- Sc2S [No. 129], -0.75% biaxial strain in the (100) plane: DFT-PBEsol lowest optical phonon at the zone centre (negative if imaginary) 98.65 cm⁻¹